{"formula": "trigonal TiCoNiSi6", "sg": "P3m1, no. 156", "case": "under uniaxial strain of +1% in the [1-100] direction", "xc": "AM05", "E_strain [meV per atom]": 0.519, "stress along the uniaxial loading direction (positive for tension) [GPa]": 1.359}
{"formula": "Si3C2Ge", "sg": "Imm2", "case": "-1.6% uniaxial strain along [100]", "xc": "GGA-PBEsol", "remark": "doubtful", "E_strain [meV per atom]": 0.892}
{"formula": "tetragonal K3TaNb2O9", "sg": "P4mm, no. 99", "case": "+3% [110] uniaxial strain, lateral dimensions fixed", "xc": "MACE-MPA-0 (machine-learned potential)", "E_strain [meV per atom]": 10.33, "stress along the uniaxial loading direction (positive for tension) [GPa]": 8.008}
{"formula": "rhombohedral SrHfNi2Sb2", "sg": "R3m, no. 160", "case": "under uniaxial strain of +2% in the [1-100] direction", "xc": "SevenNet-0 (machine-learned potential)", "E_strain [meV per atom]": 2.227, "stress along the uniaxial loading direction (positive for tension) [GPa]": 1.520}
{"formula": "trigonal Mg2ZnO3", "sg": "P-3m1, no. 164", "case": "under uniaxial strain of +1% in the [0001] direction", "xc": "PET-OMAD-S (machine-learned potential)", "E_strain [meV per atom]": 0.886, "stress along the uniaxial loading direction (positive for tension) [GPa]": 3.027}
{"formula": "monoclinic SnSSe", "sg": "C2/m, no. 12", "case": "under uniaxial strain of -2.25% in the [010] direction", "xc": "PBE+D3(BJ)", "E_strain [meV per atom]": 4.062, "stress along the uniaxial loading direction (positive for tension) [GPa]": -2.433}
{"formula": "orthorhombic tridymite (SiO2)", "sg": "C2221, no. 20", "case": "-0.75% equibiaxial strain in (001)", "xc": "GGA-PBEsol", "E_strain [meV per atom]": 0.610, "average in-plane stress (tensile positive) [GPa]": -0.450}
{"formula": "monoclinic InGaAlP3", "sg": "Cm, no. 8", "case": "+1% [010] uniaxial strain, lateral dimensions fixed", "xc": "GFN1-xTB (tight binding)", "E_strain [meV per atom]": 0.845, "stress along the uniaxial loading direction (positive for tension) [GPa]": 1.189}